Computed values

| crystal | symmetry | case | theory | remark | In–N interatomic distance (3 closest N neighbours) [Å] | longitudinal force constant Φ_L(In–N) for the 3 N atoms nearest to In [eV/Å²] | 4th shortest In–N interatomic distance [Å] | spring constant along the line from indium to the 4th closest nitrogen atom [eV/Å²] |
|---|---|---|---|---|---|---|---|---|
| beta-Si3N4 | P6_3/m, No. 176 | In at the Si position (InSi), net charge -1 e | DFT-HSE06 | its small supercell probably lowers the symmetry | 2.01 | 15.0 | 2.03 | 13.7 |